Computed values

At the BEEF-vdW level, RbMgSbI6 (space group P312) (at 2 GPa) (remark: without LO-TO splitting) shows a highest optical phonon frequency at Γ of 228 cm⁻¹.
At the HSE level, CaIn4Bi2 (space group C2/m) (remark: without LO-TO splitting) shows a highest optical phonon frequency at Γ of 151 cm⁻¹.
According to PET-OMat-S (machine-learned potential), Zn2SnPbSb4 (space group I-4) (under 6 GPa) (remark: without LO-TO splitting) has a highest optical phonon frequency at Γ of 233 cm⁻¹.
At the PET-OMat-S (machine-learned potential) level, ZrCuAl2 (space group P4/mmm) (remark: without LO-TO splitting) shows a highest optical phonon frequency at Γ of 340 cm⁻¹.
According to r²SCAN, Ba2Ca2Au4As3P (space group Cm) (at 1 GPa) (remark: without LO-TO splitting) has a highest optical phonon frequency at Γ of 268 cm⁻¹.
At the r²SCAN level, Cs2KInBr4 (space group P2/m) (at 1.5 GPa) (remark: without LO-TO splitting) shows a highest optical phonon frequency at Γ of 133 cm⁻¹.
According to r²SCAN, KHg2AlS4 (space group I222) (under 0.5 GPa) (remark: without LO-TO splitting) has a highest optical phonon frequency at Γ of 438 cm⁻¹.
At the r2SCAN+rVV10 level, AuTlBr4 (space group C2/m) (remark: without LO-TO splitting) shows a highest optical phonon frequency at Γ of 243 cm⁻¹.